First-principles data

[r2SCAN+rVV10] PdS2 (P-3m1, No. 164) (remark: doubtful: it includes the strain energy of another functional's geometry): ΔE (vs. Pbca phase) = 100.3 meV per atom
[PBE] double perovskite Ba2ScTaO6 (Fm-3m): cell volume per atom = 14 Å3/atom
[PET-OMat-S (machine-learned potential)] NbFeZn2 (P4/mmm): arithmetic mean of the Voigt and Reuss shear moduli = 51.60 GPa, Young's modulus E in the Hill approximation = 136.2 GPa, C11 = 199.2 GPa, C12 = 80.50 GPa, C13 = 104.2 GPa, C33 = 158.8 GPa
[PBEsol] CoRh2Ni3Al6 (Pmm2): magnetization M = 0.0 Bohr magnetons per atom
[PBE+D3] RbBr (Fm-3m), on the lattice of KBr: hole effective mass (harmonic mean over directions) = 1.226 mₑ
[MEAM (force field)] fcc Pd: arithmetic mean of the Voigt and Reuss shear moduli = 49.76 GPa, Young's modulus E in the Hill approximation = 137.6 GPa, C11 = 234.7 GPa, C12 = 176.8 GPa, C44 = 71.52 GPa, isotropic Poisson ratio (VRH) = 0.383; vs experimental value: shear modulus 43 GPa (polycrystal, 298 K, coarse-grained, ultrasonic), Young's modulus 112 GPa, C11 226.1 GPa (single crystal, 300 K), C12 177.1 GPa (single crystal, 293 K, ultrasonic), C44 71.73 GPa (fcc, single crystal, 300 K, adiabatic), Poisson's ratio 0.38 (polycrystalline average)
[PBEsol] wurtzite CdO (P63mc): lowest zone-centre optic mode frequency (negative when imaginary) = 53.98 cm-1
[PBE+D3(BJ)] AsSbSTe2 (R3m, No. 160): density = 6.103 g/cc, average nearest-neighbor distance = 2.828 angstrom, a-axis length = 4.011 angstrom, unit-cell parameter c = 28.36 angstrom, average nearest-neighbor distance at the 6-coordinate As site = 2.786 angstrom